First-principles data

PBE0-D3(BJ) predicts that gaseous Hf(NiPr2)(OMe)3 has a molecular dipole moment of 0.31 D, a HOMO energy level of -5.79 eV, a theoretical ε_LUMO − ε_HOMO of 5.55 eV, a zero point energy of 834.9 kJ/mol, a standard molar entropy S°_m(298 K) of 665 J/(mol K) and a harmonic wavenumber of the strongest infrared band of 1226 cm-1. PBE0-D3(BJ)/SMD//B3LYP-D4 with 12 explicit outer waters gives the aqueous equilibrium [NbO(OH)4(H2O)]⁻ + C6H6O2 ⇌ [NbO(C6H4O2)(OH)2(H2O)]⁻ + 2 H2O (ligand, in any protonation state: catecholate) (remark: not checked against measurements, and ωB97M-V/SMD's mean absolute error on binding constants is 1.8 log units) a decadic logarithm of Keq at 25 °C of 9.6. a collision-limit estimate on ωB97M-V//PBE0-D3(BJ) gives the gas-phase reaction Ga(NH2)2(NMe2) → Ga(NH2)2 + NMe2 (remark: not checked against measurements) an upper limit of log10 k∞ (k∞ in s⁻¹) at 200 °C of -15.3, an upper limit of log10 k∞ (k∞ in s⁻¹) at 300 °C of -9.3 and an upper limit of log10 k∞ (k∞ in s⁻¹) at 400 °C of -5.1. r2SCAN+rVV10//rev-vdW-DF2 gives Si(CH3)3(OC(CH3)(CHC(CH3)(O)))* → Si(CH3)2(OC(CH3)(CHC(CH3)(O)))* + CH3* on the Ru(0001) surface (remark: not checked against measurements) an energy change of the surface reaction, each species adsorbed on its own of -0.86 eV. HSE06 on r2SCAN geometries predicts that an O atom (bonded to 3 In and 1 Ga; 3.98 Å from the defect) at an O vacancy (charge +2; the missing O was bonded to 3 In; nearest metals In at 1.9 Å, In at 2.3 Å, In at 2.3 Å, Ga at 3.0 Å and Ga at 3.5 Å) in amorphous InGaZnO4 quenched at 3 K/ps (remark: such values missed their lab check; a learned potential made the glass; the sign means little, as η is near 1) has a C_Q(¹⁷O) of 1.93 MHz. TASK on r2SCAN geometries predicts that the T2 (I3) stacking fault on (0001) in BN in P63mc (spacing between periodic images d = 50 Å) (remark: not checked against measurements; a shift away from the gap comes only from the repetition) has a theoretical bandgap narrowing of -0.046 eV, a VBM shift relative to the perfect crystal of 0.003 eV and a conduction band offset relative to the perfect crystal (positive upward) of 0.049 eV. HSE06 ΔSCF predicts that an In atom (bonded to 5 O at 2.09 to 2.20 Å; 0.9 Å into the amorphous InGaZnO4 from the interface) in a stack of amorphous SiO2 on amorphous InGaZnO4 (remark: atoms' shifts narrowly missed their lab check; one small model of the interface) has a core-level shift (CLS) of In 3d from its mean binding energy at interior sites of the amorphous InGaZnO4 of 0.98 eV. HSE06 hybrid DFT predicts that a Si-on-C antisite defect in 4H-SiC in P63mc (C(k) site, total magnetization 1 μ_B (q = +1) and 0 μ_B (q = 0)) (remark: such energies were too low in their lab check) has a vertical PL energy, conduction band electron captured by the defect at q = +1 of 2.47 eV and a Franck-Condon photoionization energy for hole release from charge +1 of 0.67 eV. r2SCAN meta-GGA gives Ru_Al at the Σ3 (111)[1-10] STGB in CsCl-type NiAl (optimal segregation site, A = 0.57 nm² per solute atom) a shortest Ru-Ni distance from the solute of 2.62 angstrom, a shortest Ru-Al distance from the solute of 2.86 angstrom, a Bader charge of the Ru solute of -0.51 e, an atomic magnetic moment of the Ru solute, Hirshfeld partitioning of 0.00 μ_B and a volume of the Voronoi polyhedron around the Ru solute of 13.6 Å³. RPBE gives a single W adatom on Ni-substituted Mo(110) (Ni in 1/4 of the top layer) (remark: not checked against measurements; the added element's arrangement is assumed) a hopping barrier along the easiest diffusion direction of 1.115 eV and an E_exch, barrier for swapping with a top-layer atom of 1.166 eV. r2SCAN on HSE06 geometries predicts that B on Si's site next to Sn on Si's site in α-quartz SiO2 in P3221 (charge 0, spin 1/2, about C1 symmetry, nucleus: Si with 4 O at 1.60 to 1.62 Å, 3.44 Å from the atom with the most spin) (remark: the isotropic part lacks core polarization) has a ²⁹Si isotropic hyperfine coupling constant of 1.71 MHz and a ²⁹Si anisotropic HFCC A_aniso (A∥ = A_iso + 2A_aniso) of -0.29 MHz. ωB97X-D3(BJ) gives the gas-phase abstraction Ir(EtCp)(chd) + CH3 → Ir(cyclo[CH2CHCHCHCHCH])(EtCp) + CH4 (chd: 1,3-cyclohexadiene) an activation entropy at 298 K and 1 bar relative to the separated reactants on the doublet surface of -144.3 J/(mol K) and a ΔZPE‡ (doublet, relative to separated reactants) of -3.0 kJ/mol. PBEsol + a wind-force scattering model gives the jump of one host Ti atom into a neighboring Ti vacancy in Al2Ti in Cmmm (3.92 Å jump with fractional vector 1, 0, 0, with the a axis shorter than b) (remark: the same calculation in r2SCAN missed its lab check; its sign is often wrong in transition metals) a wind effective charge–resistivity product K for current along the hop direction (negative if the atom is pushed with the electrons) of -251 μΩ-cm. ωB97M-V//r2SCAN+rVV10 gives the etch step (*Si)2SiF2 + H2O(g) → (*Si)SiF2(OH) + *SiH (H2O breaking the Si-Si back bond; once the site has reacted with 1 HF) on Si(111) covered by 1 ML H (one per top Si atom) (in-plane supercell area: 1.15 nm2) (remark: r2SCAN+rVV10 missed its lab check on barriers) an intrinsic barrier from the adsorbed state of 1.35 eV, a saddle-point energy relative to the separated reactants of 1.13 eV, a reverse activation energy of 2.00 eV and an overall barrier (largest rise from any state to a later one) of 1.35 eV. CCSD(T)//ωB97X-D3(BJ) predicts that electron-impact dissociative attachment of PCl2(SH) gas forming PCl(SH) and Cl⁻ (remark: not checked against measurements) has a 0 K thermochemical threshold energy of -0.33 eV. one-shot HSE06 on r2SCAN+rVV10 orbitals and geometries predicts that a freestanding HfO2 membrane with (100) faces and 6 cation layers, derived from the antipolar orthorhombic Pbca polymorph (indexed with a = 10.0 Å, b = 5.2 Å, c = 5.0 Å, coverage of 2 H2O per 26 Å² on each surface) (remark: not checked against measurements) has an E_rel w.r.t. monoclinic P21/c bulk and H2O(g) at 0 K of 48.6 meV per cation and an E_rel of the parent crystal (reference: bulk monoclinic P21/c) of 56.9 meV per cation. ωB97M-V/C-PCM//B3LYP-D4 gives the aqueous cleavage of the Zr-O bond of Zr(OH)3-OSi(OH)3 (a cluster model of a silicate of Zr) by acid hydrolysis with H3O⁺ (microsolvated by 3 additional H2O, c(etchant) = 1 mol/L, bond hydrolysis) (remark: this method missed its lab check; the metal has fewer neighbors than in many solids, so may react far more easily than its film; the metal may hold too few waters; ωB97M-V's barriers on metals are below measured ones; forms with a further bridge, which can be much lower, were left out) a free energy of activation ΔG_act (25 °C, max. rise from reactants or any prior minimum) of 85.6 kJ/mol and a decadic logarithm of the Eyring–Polanyi rate per bond in s⁻¹ at 25 °C with etchant at 1 mol dm⁻³ of -2.2. ωB97X-D3(BJ) gives gaseous In(OSiH3)⁺ (doublet, cation of: (siloxo)indium) a ZPVE of 0.770 eV, a lowest vibrational frequency in the harmonic approximation of 54 cm-1 and a maximum harmonic vibrational wavenumber of 2297 cm-1. r2SCAN+rVV10 predicts that the reaction Hf-N + HF → Hf-F + H-N of one molecule with one Hf-N bond in Hf2Si2O5N2 glass (scission of one 2.21 Å bond chosen for its low-lying transition state, with 3 O and 4 N around the attacked hafnium and 2 Si and 2 Hf around the leaving nitrogen, whose other bonds lie 94°, 94° and 142° from it) (remark: this method missed its lab check on reaction energies; a learned potential made the glass; other bonds change too; the search is unsure in glasses with a metal; the molecule splits at another bond first; the attacked bond doesn't fully break) has an energy change on reaction, starting from the free gas and the gas-free glass (negative when favoured) of -1.43 eV. DD-PBE0 on HSE06 geometries gives a C-on-Si substitution paired with an O-on-N substitution in beta-Si3N4 (charge 0, spin 1/2, on the N site with 3 Si at a mean 1.73 Å, about Cs symmetry, nucleus: Si with 4 N at 1.73 to 1.74 Å, 4.68 Å from the atom with the most spin, mean of 2 alike) (remark: the isotropic part lacks core polarization) a ²⁹Si isotropic hyperfine coupling constant of -4.14 MHz and a ²⁹Si anisotropic HFCC A_aniso (A∥ = A_iso + 2A_aniso) of 0.12 MHz. HSE06 hybrid DFT gives wurtzite AlN with Y on 16.7% of the cation sites, with the dopants confined to every second basal plane (stress-free, Al40Y8N48 cell) a low-frequency dielectric constant for E ⊥ c, clamped cell of 9.16 and a static dielectric constant along c at fixed strain of 10.29. r2SCAN meta-GGA predicts that ordered Be-for-Ga substitution (1 per 8 Ga sites) in GaAs in F-43m (neutral Ga7BeAs8 supercell, space group F-43m, (111)[11-2] shear, all other stress components relaxed) has a Be-As bond length (most elongated bond of this type) under a shear strain of 38.5% of 2.454 angstrom, a Be-As bond length (most elongated bond of this type) under a shear strain of 42% of 2.484 angstrom and a Be-As bond length (most elongated bond of this type) under a shear strain of 45.5% of 2.513 angstrom. transition-state theory on r2SCAN+rVV10 (no better than guessing on published processes) predicts that the initial uptake of (1,3-cyclohexadiene)(p-cymene)ruthenium after the inhibitor (dimethylamino)trimethylsilane (100 Pa; a full layer wherever it stays) on adsorbate-free Ru(0001) against model SiOCH (methylated a-SiO2, 2.8 Si-bound CH3 and 1.4 OH per square nanometre) (precursor partial pressure 10 Pa) (remark: this method missed its lab check on sticking probabilities; first steps on ideal surfaces, not a film's selectivity; one patch of a glass that a learned potential made; the slab may have a lower form; this approach missed its lab check on selectivity; uptake on Ru(0001) is rough; uptake on SiOCH is rough) has a log10 of the uptake rate ratio of Ru(0001) to SiOCH at 150 °C of 5.6. RPBE on r2SCAN geometries predicts that an extra Re atom in amorphous WN (relaxed from the largest voids, mean over sites) (remark: not checked against measurements; a learned potential made the glass; the glass settled further at some sites) has a dissolution energy relative to bulk Re of 1.10 eV. RPBE//r2SCAN+rVV10 gives the reaction Y* + 3 F* + pyridine(g) → Y vacancy + YF3(py)(g) (py = pyridine) at a top Y atom (originally bonded to 8 F) on (010) YF3 (in-plane supercell area: 1.66 nm2) (remark: not checked against measurements) an overall reaction energy per removed atom of 2.34 eV. HSE06//r2SCAN+rVV10 gives the removal of one surface atom as ZnF2(g) on wurtzite-phase ZnO(0001), hydroxylated at 5.6 bridging OH per nm², with a subsequently adsorbed load of 1.8 HF per nm² (in-plane supercell area: 1.08 nm2) (remark: not checked against measurements; a rebuilt layer, which a real surface needn't reach; an upper bound; the polar slab has an unscreened field) an energy required for removal at the least strongly held site found, any ligands being taken from the surface of 4.21 eV. transition-state theory on HSE06-D3(BJ)//r2SCAN+rVV10 predicts that Si3H8 adsorbed on amorphous Al2O3 with 7.2 OH per nm² (1.11 nm² cell) (remark: not checked against measurements; includes a surface proton's move; one patch of a glass that a learned potential made; the slab has a lower form) has an Arrhenius activation energy for molecular desorption (250 °C) of 0.89 eV, a log10 of the molecular desorption rate constant in s⁻¹ at 150 °C of 6.6, a log10 of the molecular desorption rate constant in s⁻¹ at 250 °C of 8.7, a log10 of the molecular desorption rate constant in s⁻¹ at 350 °C of 10.1 and a log10 of the molecular desorption rate constant in s⁻¹ at 450 °C of 11.0. HSE06 hybrid DFT predicts that the P21/c monoclinic phase of Hf0.5Zr0.5O2 with Pb dopants at 3.12% of cation sites and charge-neutralizing O vacancies at 1.56% of sites (zero pressure, one Zr16Hf15PbO63 SQS) (remark: not checked against measurements) has a theoretical energy band gap (counting any defect levels) of 4.08 eV. r2SCAN meta-GGA predicts that a Cr-on-Zr substitution in m-ZrO2 (most stable configuration of each charge state) (remark: not checked against measurements) has a trap level Et − Ev (0/-1) of 1.21 eV, a shift per unit pressure of the (0/-1) defect level measured from the valence band edge, ET − EV of 10 meV/GPa and a pressure coefficient of EC − ε(0/-1) of -10 meV/GPa. ωB97M-V/C-PCM//B3LYP-D4 gives CH3COOH + Si(OH)(OSiH3)3 → Si(OSiH3)3(OC(O)(CH3)) + H2O in water (1 mol dm⁻³ in pure water, undissociated forms, no explicit solvent) (remark: checked against only a few measurements) a Gibbs free energy of reaction at 25 °C of 21.8 kJ/mol. LC-ωPBE gives a silicon dangling bond with three carbon back bonds near the interface between SiO2 and the polar surfaces of 4H-SiC (0.8 Å into the 4H-SiC from interface 1, the Si face, (0001), of 4H-SiC against SiO2, total charge 0, reaction: Si• + HCl → Si-Cl + H) (remark: one path at one site in one model; the released atom ends up bonded, not free; an end point may not be fully relaxed; not checked against measurements) an ETS − E(DB⁰) − E(HCl, gas) of 2.41 eV, an EFS relative to neutral DB + HCl(g) of -0.46 eV and a reaction energy from isolated reactants to isolated products of 1.55 eV. optB88-vdW//r2SCAN+rVV10 predicts that Mo(CO)6 adsorbed on a full inhibitor layer of hexafluoroacetylacetone (enol) (bound by Hhfac → C5HO2F6* + ½ H2; 2.0 per nm²), less one molecule per cell, on clean W(110) surface (1.48 nm² periodic slab model) (remark: not checked against measurements) has an E_ads of the molecule (negative = bound) of -3.33 eV.